## HfCu2In (#225), (110) facet, 8.9 Å thick layer
r2SCAN meta-GGA results
E_surf: 1.6 J m-2

## NiRhF6 (#148), neutral vacant F site, 32-atom host supercell
OFR2 results
computed largest eigenvalue gap in the neighborhood of the Fermi level: 0.387 eV
computed gap between the highest occupied and lowest unoccupied levels: 0.000 eV

## HgHI (#1), free-standing 2D crystal, 1-layer
HSEsol results
ionization energy: 6.6 eV

## Ni5In (#65)
HSE06 hybrid DFT results
net magnetic moment μ: 0.5 μ_B/atom

## β-copper(II) orthovanadate, Si on the vanadium site, 1/4 substitution
SOGGA11 results
remark: not the ground state; doubtful: the moment doesn't fit the electron count, so bands are partly filled on this k-mesh
net spin magnetic moment per cell: 3.832 μ_B
largest single-site spin moment (m_max): 0.556 μ_B

## Ag4SiSe4 (#8), Pb on the Ag site (site 2 of 3), 1/16 substitution
DFT (PBEsol) results
ΔE_sub: 0.1 eV

## Ti2Ni3Cu3 (#155), (10-10) facet, 9.8 Å thick layer
HISS results
vacuum work function: 4.1 eV

## MnCo5Ga6 (#71)
DFT (PBEsol) results
net magnetic moment μ: 0.1 μ_B/atom

## SrSnS3 (#148)
DFT (PBEsol) results
elastic constant C13: 34.89 GPa
elastic constant C33: 69.08 GPa
elastic constant C44: 19.33 GPa
polycrystalline Poisson's ratio ν (Hill average): 0.352
aggregate compressional wave velocity VP: 4.473 km s⁻¹
shear sound speed (polycrystalline): 2.139 km s⁻¹

## Hf2PSe (#160), As on the P site, doped with 25% arsenic
r2SCAN meta-GGA results
a-axis length: 3.645 Å
unit cell dimension c: 19.81 Å
average distance from the impurity site to the 6 nearest atoms: 2.652 Å
relative change in mean atomic volume: 1.238 %

## YScCu2O4 (P-3m1), Cl substituting for O (site 2 of 2), 1 in 16
PBEsol+U results
net spin magnetic moment per cell: 1 μ_B
largest single-site spin moment (m_max): 0.135 μ_B

## Pt3Ag2 (I4/mmm)
EAM (force field) results
average volume per atom: 16 Å3/atom